DFT results

Within HISS, an O vacancy with added N near the interface of amorphous Al2O3 on amorphous In3GaZn2O8 (5.2 Å into the amorphous Al2O3 from interface 1) (remark: one site in one model; a nearby site is lower; a lower state of another sort isn't counted; a lower structure may be missing; not checked against measurements) is found to have a dissociation energy for release of a free N atom, E_F = E_VBM of a-In3GaZn2O8 of 0.00 eV, a detachment energy of nitrogen as a free atom when the Fermi level lies at midgap of amorphous In3GaZn2O8 of 1.59 eV and an energy released on binding a free N atom, with the Fermi level at the conduction-band minimum of amorphous In3GaZn2O8 of 5.06 eV. Within HSE06 on r2SCAN geometries, an O atom (neighbours Ga at 1.88 Å (which has 5 O), Zn at 1.88 Å (3 O), In at 2.13 Å (5 O); 2.53 Å from the defect) at an O vacancy holding two H (charge +1; as two H on metals; the missing O was bonded to 2 Ga and 2 Zn; nearest metals Ga at 1.8 Å, Zn at 2.1 Å, Ga at 2.7 Å, Zn at 3.0 Å and Zn at 3.6 Å) in a-InGaZnO4 at a low density of 5.24 g/cm³ (remark: a learned potential made the glass; the structure isn't a minimum in HSE06; this form is never the stable one in HSE06) is found to have a ¹⁷O isotropic hyperfine coupling constant of -31.0 MHz, a ¹⁷O hyperfine coupling A_xx (smallest-magnitude principal value) of 0.0 MHz, a ¹⁷O hyperfine principal value (intermediate in magnitude) of 1.0 MHz and a principal ¹⁷O hyperfine coupling constant of largest magnitude of -95.0 MHz.